Crystal  Symmetry  System  Method  Density of states within about 0.2 eV of the Fermi level [states/eV per atom]
Ni$_{5}$As (nickel arsenide)  C2/m, #12  (110) slab, 12.2 Å film  HSE  0.570